First-principles data

RPBE on r2SCAN geometries gives Fe diffusing by the vacancy mechanism in ZrB2 (zirconium boride) [#191] (Zr sublattice, paired with V_Zr, rich limits at the elemental references or the onset of spontaneous vacancy formation, other compounds not considered) (remark: the same calculation in r2SCAN missed its lab check; may not be converged with the cell's size; diffusion in real samples may be far faster) an activation energy of diffusion with equilibrium vacancies (Zr-rich) of 9.52 eV and an activation energy of diffusion with equilibrium vacancies (B-rich) of 6.53 eV.